r²SCAN predicts that Cu2SiS3 [Imm2] has a bulk modulus of 89 GPa.
r²SCAN predicts that Ge [P43212] has a bulk modulus of 63 GPa. Experiment gives it a bulk modulus of 76 GPa (Ge-III, st12, pressure derivative fixed at 5, compression).
PBE predicts that chalcopyrite CuBS2 has a bulk modulus of 114 GPa.
r²SCAN predicts that Rb2PtO2 [Immm] has a bulk modulus of 63 GPa.
r²SCAN predicts that LuAuIn [P-62m] (NSP calculation) has a bulk modulus of 99 GPa.
PBE gives MoCr [Pm-3m] a bulk modulus of 257 GPa.
r2SCAN+rVV10 gives Cu2GaSe2I [I-4m2] a bulk modulus of 63 GPa.
r2SCAN+rVV10 predicts that SbO2F [P21/c] has a bulk modulus of 66 GPa.